First-principles data

copper chromium disulfide (CuCrS2) (No. 160)
functional: r2SCAN
net moment: 0.00 μB/atom

TlGe3TeI5 (No. 11)
functional: optB86b-vdW
net moment: 0.00 μB/atom

CaSiBr (No. 187)
functional: r2SCAN+rVV10
net moment: 0.00 μB/atom

PbGe2Br3Cl3 (No. 1)
functional: optB86b-vdW
net moment: 0.00 μB/atom